First-principles data

Calculations on Ga₂AuSc₃(110) in P4/mmm, no. 123 (7.2 Å film) with SOGGA yield an E_vac − EF of 3.92 eV. Calculations on SnTi₄PN₂(112̄0) in P6̄m2, no. 187 (6.2 Å film) with HSE06 hybrid DFT yield an E_vac − EF of 3.77 eV.